First-principles data

monoclinic Ga6P3NSb2 (space group Cm) was studied in DFT (PBEsol), where its DOS within ~0.4 eV of E_F equals 0.102 states/eV per atom, its isotropic shear modulus μ (Hill approximation) equals 39.89 GPa, its E_Hill equals 101.5 GPa, its frequency of the highest optical mode at Γ in the computed cell equals 508.9 1/cm, its Hill-averaged Poisson ratio equals 0.273 and its empirical-model Hv equals 6.024 GPa.

Within r2SCAN meta-GGA, orthorhombic HfAuZn2 (space group Immm) is found to have a DOS within ~0.4 eV of E_F of 0.447 states/eV per atom and a frequency of the highest optical mode at Γ in the computed cell of 202.6 1/cm.